First-principles data

Crystal	Case	Method	Remark	Result
oxygen-vacancy–hydrogen complex near the amorphous SiO<sub>2</sub>/amorphous InGaZnO<sub>4</sub> interface (model no. 2)	6.6 Å into the amorphous InGaZnO4 from interface 1	TASK	one site in one model; one charge is only metastable; the passivant doesn't stay bonded at the defect; the defect moves or rebonds away from this site; an unsure charge correction; its depth differs with its charge; the same calculation in HSE06 missed its lab check	E(+3/+2) − E<sub>V</sub>, with E<sub>V</sub> of amorphous InGaZnO<sub>4</sub> 4.75 eV
N_O point defect close to the interface of amorphous Al<sub>2</sub>O<sub>3</sub> on amorphous InGaZnO<sub>4</sub>	2.7 Å into the amorphous Al2O3 from interface 1	HSE06	one site in one model; one charge is only metastable; includes a wider rearrangement of the stack; an unsure charge correction; its depth differs with its charge; this method missed its lab check	E(+4/+3) − E<sub>V</sub>, with E<sub>V</sub> of amorphous InGaZnO<sub>4</sub> 2.71 eV